First-principles data

Within r2SCAN, rhombohedral CoFeSb2Ti2 (space group R3m) (remark: doubtful) is found to have an elastic constant C13 of 83.07 GPa, an elastic constant C33 of 221.9 GPa, an elastic constant C44 of 79.04 GPa, a largest spin moment on one atom of 1.874 μB, a Poisson's ratio (Hill average) of 0.265 and a longitudinal speed of sound in a polycrystal of 5.547 km/s.
rhombohedral Co3IrNi (space group R3m) was studied in PBEsol, where its elastic constant C13 equals 129.2 GPa, its elastic constant C33 equals 446.7 GPa, its elastic constant C44 equals 108.4 GPa, its largest spin moment on one atom equals 1.751 μB, its Poisson's ratio (Hill average) equals 0.281 and its longitudinal speed of sound in a polycrystal equals 5.845 km/s.
trigonal CoNi4Pd (space group P3m1) was studied in PBEsol, where its elastic constant C13 equals 129.1 GPa, its elastic constant C33 equals 400.8 GPa, its elastic constant C44 equals 84.12 GPa, its largest spin moment on one atom equals 1.751 μB, its Poisson's ratio (Hill average) equals 0.303 and its longitudinal speed of sound in a polycrystal equals 6.030 km/s.
rhombohedral O3ScV (space group R-3) was studied in PBEsol, where its elastic constant C13 equals 149.7 GPa, its elastic constant C33 equals 273.4 GPa, its elastic constant C44 equals 83.13 GPa, its largest spin moment on one atom equals 1.538 μB, its Poisson's ratio (Hill average) equals 0.374 and its longitudinal speed of sound in a polycrystal equals 7.914 km/s.
Within SOGGA, rhombohedral Cl3InK (space group R-3) is found to have an elastic constant C13 of 13.98 GPa, an elastic constant C33 of 20.36 GPa, an elastic constant C44 of 6.75 GPa and a Poisson's ratio (Hill average) of 0.363.
Within PBEsol, tetragonal CaFeGe2Ir (space group I-4m2) is found to have an elastic constant C13 of 90.62 GPa, an elastic constant C33 of 167.6 GPa, an elastic constant C44 of 58.95 GPa, a largest spin moment on one atom of 0.896 μB, a Poisson's ratio (Hill average) of 0.294 and a longitudinal speed of sound in a polycrystal of 4.761 km/s.
BeZnGe2As4 (space group I-4) was studied in PBEsol, where its elastic constant C13 equals 49.77 GPa, its elastic constant C33 equals 117.2 GPa, its elastic constant C44 equals 58.30 GPa, its Poisson's ratio (Hill average) equals 0.235, its longitudinal speed of sound in a polycrystal equals 5.089 km/s and its transverse speed of sound in a polycrystal equals 2.994 km/s.
Within HSE06, Mn3CdGe2 (space group P6/mmm) is found to have an elastic constant C13 of 37.55 GPa, an elastic constant C33 of 118.0 GPa, an elastic constant C44 of 35.61 GPa, a largest spin moment on one atom of 4.038 μB, a Poisson's ratio (Hill average) of 0.224 and a longitudinal speed of sound in a polycrystal of 4.172 km/s.
rhombohedral Al2CuNi (space group R3m) was studied in PBEsol, where its elastic constant C13 equals 80.48 GPa, its elastic constant C33 equals 258.2 GPa, its elastic constant C44 equals 60.01 GPa, its Poisson's ratio (Hill average) equals 0.312, its longitudinal speed of sound in a polycrystal equals 5.936 km/s and its transverse speed of sound in a polycrystal equals 3.105 km/s.
Within PBEsol, tetragonal BrCl2CsPb (space group P4/mbm) is found to have an elastic constant C13 of 12.01 GPa, an elastic constant C33 of 58.85 GPa, an elastic constant C44 of 6.04 GPa, a Poisson's ratio (Hill average) of 0.317, a longitudinal speed of sound in a polycrystal of 2.732 km/s and a transverse speed of sound in a polycrystal of 1.415 km/s.
BaPd2Ga (space group R-3m) was studied in PBEsol, where its elastic constant C13 equals 33.84 GPa, its elastic constant C33 equals 82.51 GPa, its elastic constant C44 equals 13.95 GPa, its Poisson's ratio (Hill average) equals 0.333, its longitudinal speed of sound in a polycrystal equals 3.422 km/s and its transverse speed of sound in a polycrystal equals 1.712 km/s.
hexagonal FeGaIr (space group P-62m) was studied in r2SCAN, where its elastic constant C13 equals 100.9 GPa, its elastic constant C33 equals 287.5 GPa, its elastic constant C44 equals 54.84 GPa, its largest spin moment on one atom equals 3.232 μB, its Poisson's ratio (Hill average) equals 0.337 and its longitudinal speed of sound in a polycrystal equals 4.759 km/s.
tetragonal PtTaZn2 (space group P4mm) was studied in PBEsol, where its elastic constant C13 equals 136.9 GPa, its elastic constant C33 equals 189.6 GPa, its elastic constant C44 equals 111.9 GPa, its Poisson's ratio (Hill average) equals 0.300, its longitudinal speed of sound in a polycrystal equals 4.336 km/s and its transverse speed of sound in a polycrystal equals 2.319 km/s.
trigonal NaRhS2 (space group P-3m1) was studied in PBEsol, where its elastic constant C13 equals 41.43 GPa, its elastic constant C33 equals 96.56 GPa, its elastic constant C44 equals 28.19 GPa, its Poisson's ratio (Hill average) equals 0.283, its longitudinal speed of sound in a polycrystal equals 5.232 km/s and its transverse speed of sound in a polycrystal equals 2.876 km/s.
tetragonal FeGe2Nb (space group P4/nmm) was studied in r2SCAN, where its elastic constant C13 equals 98.33 GPa, its elastic constant C33 equals 235.8 GPa, its elastic constant C44 equals 94.48 GPa, its largest spin moment on one atom equals 2.873 μB, its Poisson's ratio (Hill average) equals 0.266 and its longitudinal speed of sound in a polycrystal equals 5.820 km/s.
Within rVV10, trigonal S5Se3V2W2 (space group P3m1) is found to have an elastic constant C13 of 13.19 GPa, an elastic constant C33 of 52.90 GPa, an elastic constant C44 of 10.67 GPa, a largest spin moment on one atom of 0.826 μB and a Poisson's ratio (Hill average) of 0.257.
tetragonal Al3MnRh2 (space group P4/mmm) was studied in PBEsol, where its elastic constant C13 equals 131.3 GPa, its elastic constant C33 equals 248.2 GPa, its elastic constant C44 equals 128.0 GPa, its largest spin moment on one atom equals 1.753 μB, its Poisson's ratio (Hill average) equals 0.265 and its longitudinal speed of sound in a polycrystal equals 6.640 km/s.
trigonal BaHInSn (space group P3m1) was studied in PBEsol, where its elastic constant C13 equals 20.37 GPa, its elastic constant C33 equals 40.96 GPa, its elastic constant C44 equals 31.01 GPa and its Poisson's ratio (Hill average) equals 0.203.
Within PBEsol, tetragonal Co2FeMn (space group P4/mmm) is found to have an elastic constant C13 of 161.5 GPa, an elastic constant C33 of 335.1 GPa, an elastic constant C44 of 144.3 GPa, a largest spin moment on one atom of 2.842 μB and a Poisson's ratio (Hill average) of 0.272.
rhombohedral Co2Ni2Pt (space group R-3m) was studied in PBEsol, where its elastic constant C13 equals 131.2 GPa, its elastic constant C33 equals 418.2 GPa, its elastic constant C44 equals 97.90 GPa, its largest spin moment on one atom equals 1.796 μB, its Poisson's ratio (Hill average) equals 0.290 and its longitudinal speed of sound in a polycrystal equals 5.665 km/s.
Within PBEsol, rhombohedral AtBaBiSr (space group R3m) is found to have an elastic constant C13 of 15.54 GPa, an elastic constant C33 of 27.65 GPa, an elastic constant C44 of 14.50 GPa, a Poisson's ratio (Hill average) of 0.268, a longitudinal speed of sound in a polycrystal of 2.482 km/s and a transverse speed of sound in a polycrystal of 1.398 km/s.
Within PBEsol, trigonal CoCuRu (space group P-3m1) is found to have an elastic constant C13 of 124.5 GPa, an elastic constant C33 of 405.8 GPa, an elastic constant C44 of 90.11 GPa, a largest spin moment on one atom of 1.476 μB, a Poisson's ratio (Hill average) of 0.307 and a longitudinal speed of sound in a polycrystal of 5.965 km/s.
trigonal Co2Ni7 (space group P-31m) was studied in PBEsol, where its elastic constant C13 equals 125.7 GPa, its elastic constant C33 equals 451.8 GPa, its elastic constant C44 equals 103.1 GPa, its largest spin moment on one atom equals 1.721 μB, its Poisson's ratio (Hill average) equals 0.284 and its longitudinal speed of sound in a polycrystal equals 6.448 km/s.
Within r2SCAN, tetragonal CrPt4 (space group I4/m) is found to have an elastic constant C13 of 193.9 GPa, an elastic constant C33 of 302.4 GPa, an elastic constant C44 of 80.43 GPa, a largest spin moment on one atom of 3.221 μB, a Poisson's ratio (Hill average) of 0.362 and a longitudinal speed of sound in a polycrystal of 4.216 km/s.
tetragonal Co2EuSi2 (space group I4/mmm) was studied in PBEsol, where its elastic constant C13 equals 82.45 GPa, its elastic constant C33 equals 178.7 GPa, its elastic constant C44 equals 107.4 GPa, its largest spin moment on one atom equals 6.591 μB, its Poisson's ratio (Hill average) equals 0.217 and its longitudinal speed of sound in a polycrystal equals 5.812 km/s.
Within PBEsol, tetragonal MgNiSc2 (space group P4/mmm) is found to have an elastic constant C13 of 57.04 GPa, an elastic constant C33 of 58.58 GPa, an elastic constant C44 of 48.40 GPa, a Poisson's ratio (Hill average) of 0.310, a longitudinal speed of sound in a polycrystal of 5.200 km/s and a transverse speed of sound in a polycrystal of 2.731 km/s.
La2RuAlO6 (space group R-3) was studied in PBEsol, where its elastic constant C13 equals 150.2 GPa, its elastic constant C33 equals 274.5 GPa, its elastic constant C44 equals 69.06 GPa, its largest spin moment on one atom equals 0.603 μB, its Poisson's ratio (Hill average) equals 0.361 and its longitudinal speed of sound in a polycrystal equals 6.220 km/s.
Within PBEsol, rhombohedral Ba4CaTe5 (space group R-3m) is found to have an elastic constant C13 of 25.67 GPa, an elastic constant C33 of 50.37 GPa, an elastic constant C44 of 27.46 GPa, a Poisson's ratio (Hill average) of 0.266, a longitudinal speed of sound in a polycrystal of 3.362 km/s and a transverse speed of sound in a polycrystal of 1.897 km/s.
Within r2SCAN, rhombohedral Lu2MgNi9 (space group R3m) is found to have an elastic constant C13 of 94.14 GPa, an elastic constant C33 of 280.2 GPa, an elastic constant C44 of 67.02 GPa, a largest spin moment on one atom of 0.413 μB, a Poisson's ratio (Hill average) of 0.302 and a longitudinal speed of sound in a polycrystal of 5.140 km/s.
tetragonal Ba4BiOP (space group I4mm) was studied in PBEsol, where its elastic constant C13 equals 22.10 GPa, its elastic constant C33 equals 66.35 GPa, its elastic constant C44 equals 14.60 GPa, its Poisson's ratio (Hill average) equals 0.297, its longitudinal speed of sound in a polycrystal equals 3.272 km/s and its transverse speed of sound in a polycrystal equals 1.758 km/s.
Within SG4, tetragonal Mg5S4Se (space group I4/mmm) is found to have an elastic constant C13 of 38.78 GPa, an elastic constant C33 of 152.7 GPa, an elastic constant C44 of 50.84 GPa, a Poisson's ratio (Hill average) of 0.218, a longitudinal speed of sound in a polycrystal of 6.931 km/s and a transverse speed of sound in a polycrystal of 4.161 km/s.
Within PBEsol, tetragonal CaCoGe2Ni (space group I-4m2) is found to have an elastic constant C13 of 79.45 GPa, an elastic constant C33 of 160.1 GPa, an elastic constant C44 of 62.87 GPa, a largest spin moment on one atom of 0.545 μB, a Poisson's ratio (Hill average) of 0.277 and a longitudinal speed of sound in a polycrystal of 5.196 km/s.